DFT results

Task: estimate the r2SCAN+D3(BJ)-ATM result for the (100) surface of AgSbS in Pnma (12.3 Å film).
Answer: surface energy 0.39 J/m2

Q: What does AM05 give for BaSrCd2Hg2 in Imm2 (remark: doubtful: it includes the strain energy of another functional's geometry)?
A: The ΔHf is -0.37 eV/atom.

Task: estimate the SOGGA result for rhombohedral tetraaluminium tricarbide in R-3m.
Answer: calculated largest Eg near the Fermi energy 1.147 eV and calculated gap between the highest occupied and lowest unoccupied levels 1.147 eV
Experiment gives it a band gap of 3.0 eV (approximate value).

Task: estimate the r2SCAN meta-GGA result for a neutral zinc-on-aluminum antisite (ZnAl) in monoclinic CaZnAl in C2/m (36-site supercell).
Answer: DOS near EF (about ±0.4 eV) 0.428 states/eV per atom

Task: estimate the r2SCAN meta-GGA result for monoclinic Hf2NiSi2 in C2/m.
Answer: calculated electronic band gap 0.00 eV

Q: What does r2SCAN+D3(BJ)+SOC give for gallium at the aluminum position (GaAl) in tetragonal AgAlTe2 (silver aluminum ditelluride) in I-42d (1/8 substitution) (remark: doubtful: it includes the strain energy of another functional's geometry)?
A: The substitution energy E_sub is 0.37 eV.

Q: What does HSE06 hybrid DFT give for the (100) surface of Nb4CrN5 in I4/m (13.7 Å film) (remark: doubtful)?
A: The workfunction is 3.11 eV.

Task: estimate the HSE06 hybrid DFT result for tetragonal HfPdCuSi2 in I-4m2.
Answer: calculated electronic band gap 0.00 eV

Q: What does MACE-MPA-0 (machine-learned potential) give for Ba2PbNb2O8 in R-3m?
A: The ΔHf is -2.66 eV/atom.

Task: estimate the r2SCAN+rVV10 result for Ti5Cu3 in Im-3m.
Answer: ΔHf 0.03 eV/atom

Task: estimate the rev-vdW-DF2 result for Pb substituting for Bi in Cu2BiO4 in C2/c (1 in 4) (remark: doubtful: it includes the strain energy of another functional's geometry).
Answer: substitution energy E_sub 0.79 eV

Task: estimate the HSE06 hybrid DFT result for the (001) surface plane of tetragonal PaCl4 (protactinium(IV) chloride) in I41/amd (7.5 Å slab).
Answer: total magnetic moment per atom 0.20 μB/atom

Task: estimate the r2SCAN meta-GGA result for a neutral indium-on-yttrium antisite (InY) (site 5 of 5) in tetragonal ordered Y3In0.75Al0.25 in P4/mmm (32-site supercell).
Answer: average outward movement of the atoms coordinating the defect site -0.012 Å and largest displacement of a host atom 0.596 Å

Task: estimate the r2SCAN meta-GGA result for trigonal CsScCdBr6(11-20) surface in P312 (10.5 Å slab).
Answer: conduction band minimum below the vacuum level 3.79 eV

Q: What does HSE06 hybrid DFT give for antimony at the phosphorus position (SbP) (next to 3 Cu and 6 Mn) in hexagonal La2Cu9Mn3P7 in P-6 (1/14 substitution) (remark: not the ground state)?
A: The total spin moment per cell is 29.02 μ_B and the largest on-site spin moment is 4.336 μ_B.

Task: estimate the GGA-PBEsol result for tetragonal Zr5In2Sn in I4/mcm.
Answer: DOS near EF (about ±0.4 eV) 1.138 states/eV per atom

Task: estimate the HSE06 hybrid DFT result for the (110) surface plane of cubic CeSb (cerium monoantimonide) in Fm-3m (11.1 Å slab).
Answer: calculated electronic band gap 0.00 eV
Experimentally, bulk CeSb (Fm-3m) has a band gap of 0 eV (a metal, no gap).

Q: What does optPBE-vdW give for bismuth at the scandium position (BiSc) in cubic Sc4C3 in I-43d (1/16 substitution)?
A: The substitution energy E_sub is 4.19 eV.

Q: What does PBEsol+SOC give for hexagonal Fe3As(10-10) surface in P63/mmc (8.7 Å slab)?
A: The total magnetic moment per atom is 1.67 μB/atom.

Q: What does GGA-PBEsol give for a (100) film of Th2NSbO (~10 Å thick)?
A: The a is 4.014 Å, the b is 12.72 Å, the average nearest-neighbor distance ⟨dNN⟩ is 2.462 Å and the height difference Δz between the highest and lowest atoms is 7.999 Å.

Q: What does r2SCAN meta-GGA give for elpasolite K2NaCrF6?
A: The largest on-site spin moment is 2.539 μ_B.

Q: What does GGA-PBEsol give for Y2NiPdAs2 in Pmc21?
A: The mean atomic volume is 18.5 Å³/atom.

Q: What does r2SCAN meta-GGA give for monoclinic Cs2BaZnCdS4 in Cm (remark: doubtful)?
A: The hole conductivity effective mass (directional harmonic mean) is 1.127 m0.

Task: estimate the MACE-MPA-0 (machine-learned potential) result for the neutral cadmium vacancy (VCd) (site 2 of 2) in orthorhombic MgCd2Hg2S5 in Imm2 (supercell size: 30 atoms, reference: pure elements).
Answer: defect formation energy 3.06 eV

Q: What does BEEF-vdW give for strontium at the hafnium position (SrHf) in cubic Hf3Zn3N in Fd-3m (1/12 substitution) (remark: doubtful: it includes the strain energy of another functional's geometry)?
A: The substitution energy E_sub is 2.21 eV.

Task: estimate the r2SCAN meta-GGA result for Mg substituting for Bi (site 1 of 2) in BiTaO4 in P-1 (1 in 4).
Answer: total spin moment per cell 1 μ_B and largest on-site spin moment 0.216 μ_B

Task: estimate the GGA-PBEsol result for Ni3Al2 in Fdd2.
Answer: DOS near EF (about ±0.2 eV) 0.563 states/eV per atom, Hill shear modulus 73.96 GPa, E_Hill 195.1 GPa, isotropic Poisson ratio (VRH) 0.319, longitudinal sound velocity vl (polycrystalline) 6.473 km/s and polycrystalline transverse sound velocity 3.339 km/s

Task: estimate the GGA-PBEsol result for orthorhombic Ru4Ni(110) surface in Immm (8.6 Å slab).
Answer: surface energy 2.74 J/m2

Task: estimate the TM result for indium at the zinc position (InZn) in tetragonal Au2ZnAt4 in P-42m (1/4 substitution) (remark: doubtful: it includes the strain energy of another functional's geometry).
Answer: substitution energy E_sub 0.58 eV

Q: What does HSE06 hybrid DFT give for the (11-20) surface plane of hexagonal KCrO2 (potassium chromite) in P63/mmc (4.6 Å slab) (remark: not the ground state)?
A: The calculated electronic band gap is 1.87 eV.

Q: What does r2SCAN+D3(BJ) give for monoclinic SiTeS in C2?
A: The bulk modulus K is 12 GPa.

Q: What does r2SCAN+SOC give for monoclinic Ta2W4Mo(010) surface in Cm (4.5 Å slab) (remark: doubtful: it includes the strain energy of another functional's geometry)?
A: The surface energy is 3.22 J/m2.